First-principles data

HfAuIn in F-43m | PBEsol | shear elastic modulus 58 GPa | Young's modulus E 151 GPa
Ta11Pd20Hg8 in Immm | r2SCAN+rVV10 | magnetic moment 0.0 μ_B/atom
silicon dioxide (SiO2) in C2/m | r2SCAN | E_form -3.0 eV atom⁻¹ [expt.: SiO2 (alpha quartz, P3121): formation enthalpy = -910.7 kJ/mol, or -3.146 eV/atom (single crystal, 298.15 K)]
Al5LiSb5I in R3m | r2SCAN+rVV10 | magnetic moment 0.0 μ_B/atom
rhombohedral perovskite lanthanum aluminum oxide | r2SCAN | E_form -3.6 eV atom⁻¹ [expt.: formation enthalpy = -3588 kJ/mol for La2Al2O6 (298 K)]
BaNb2O6 in C2221, (201) surface | r2SCAN | E_surf 1.0 J m⁻²
GeMo31O47N in P1 | r2SCAN+U | shear elastic modulus 61 GPa | Young's modulus E 167 GPa
AlRe3ZrSc in P6_3mc | PBEsol | mass density 11.91 g cm⁻³ | decomposition energy ΔE_d (compound minus competing phases) -13 meV atom⁻¹ | total density of states (TDOS) at E_F 0.45 per eV per atom
Ga5BeMg3(11-22) slab in P321, slab: large | BEEF-vdW, on RPBE's structures | ΔE_ads of Cl* (DFT, BEEF-vdW) -2.06 eV | OH adsorption energy (BEEF-vdW) -1.83 eV | BEEF-vdW adsorption energy difference E_ads(Cl) − E_ads(OH) -0.23 eV
KSCN in Pbcm | HSE06 | computed minimum direct band gap 5.29 eV
ThRbS2(10-14) slab in R-3m | r2SCAN | electron work function 1.8 eV
InMnSm2O6 in P2_1/c | r2SCAN+U | E_form -2.9 eV atom⁻¹
Ca2SnGe3O9 in P-1 | r2SCAN | mean atomic volume 14 A^3/atom
Y2Sc2O in P4/mmm | r2SCAN+rVV10 | bulk elastic modulus 71 GPa
BiScO4 in P2/c | r2SCAN | bulk elastic modulus 135 GPa
Na2Ca(O2)2 in P21/c | HSE06 | magnetic moment 0.0 μ_B/atom
RuLaSi in P4/nmm | r2SCAN | bulk elastic modulus 70 GPa
BiRbS2(10-14) slab in R-3m | r2SCAN+rVV10 | ionization potential (IP) 4.5 eV
MnZrSi in Pnma | r2SCAN | shear elastic modulus 99 GPa | Young's modulus E 236 GPa
ScRbO2(1 0 0) slab in P2_12_12_1 | r2SCAN | E_surf 1.1 J m⁻²
Ca3Hf5C5O3 in R3m | r2SCAN | mass density 8.91 g cm⁻³ | decomposition energy ΔE_d (compound minus competing phases) 160 meV atom⁻¹ | cohesive energy (E_coh) 7.02 eV atom⁻¹ | total density of states (TDOS) at E_F 0.31 per eV per atom
MoBaO2F4 in P1 | r2SCAN | E_form -3.1 eV atom⁻¹
Al2Ga2ZnMgTe2Se6 in P1 | r2SCAN+rVV10 | magnetic moment 0.0 μ_B/atom
gallium orthoarsenate (GaAsO4) in C222_1 | r2SCAN+rVV10 | mass density 4.12 g cm⁻³ | decomposition energy ΔE_d (compound minus competing phases) 39 meV atom⁻¹ | cohesive energy (E_coh) 4.58 eV atom⁻¹ [expt.: GaAsO4 (hexagonal, P3121): density = 4.2 g/cm³ (calculated from X-ray cell)]